Simulation summary

| Crystal | Symmetry | System | Theory | Remark | Result |
|---|---|---|---|---|---|
| ordered CdS$_{0.5}$Se$_{0.5}$ | P$\bar{4}$m2 | neutral antisite selenium on the sulfur sublattice, biaxially strained by +1.5% in the (001) plane, supercell of 32 atoms, pure-element chemical potentials | DFT (LDA) | doubtful: it includes the strain energy of another functional's geometry | formation energy 0.2 eV |
| tetragonal S$_{2}$Si | I$\bar{4}$2d | neutral interstitial silicon, 30 atoms per supercell | HSE06@PBE | - | calculated widest gap near the Fermi level 2.148 eV; calculated gap between filled and empty levels 2.148 eV |
| (001) HfN$_{3}$Ti$_{2}$ surface | Immm | slab thickness = 18.5 Å | RPBE | - | work function 2.9 eV |
| Bi$_{2}$InSbTe$_{6}$ | - | neutral bismuth vacancy (site 1 of 2) in a sheet, 20 atoms per supercell | DFT-HSE06 | - | calculated widest gap near the Fermi level 0.753 eV; calculated gap between filled and empty levels 0.000 eV |